First-principles data

formula & functional & remark & Au height above the top atomic layer in charge state 0 [Å] & atomic charge of Au by Bader partitioning, total charge 0 [e] & μ_spin, net, at charge -1 [Bohr magnetons] & distance from Au to the nearest S atom, charge state q = -1 [Å] & Au height above the top atomic layer in charge state -1 [Å] & atomic charge of Au by Bader partitioning, total charge -1 [e] \\
\hline
freestanding 2H-MoS₂ (monolayer, 2% biaxial tensile strain) with one adsorbed Au atom & HSE06 & such sites, shapes and spins missed their lab check & 2.36 & -0.04 & 0.0 & 2.78 & 2.13 & -0.25 \\